formula; symmetry; system; functional; remark; result
B2 AlRh; -; substitutional Zn impurity at the Al site (Zn_Al), 1 in every 16 substituted; MS2; doubtful; DOS near E_F (about ±0.4 eV) 0.223 states/eV per atom
Co2PtNiAl4; Amm2, no. 38; -; vdW-DF-C09; doubtful: it relaxed to a cell whose proportions differ from the given one's by over 8%; "DOS near E_F (about ±0.4 eV) 0.553 states/eV per atom; spin polarisation of the electronic states near the Fermi level 0.35 %; maximum site-projected spin moment 0.139 μB"
fcc La; -; -; PBEsol; -; DOS near E_F (about ±0.4 eV) 1.594 states/eV per atom
YAlSi; Cmcm; neutral Al-on-Y antisite, 36-atom cell; PBE; -; DOS near E_F (about ±0.4 eV) 0.350 states/eV per atom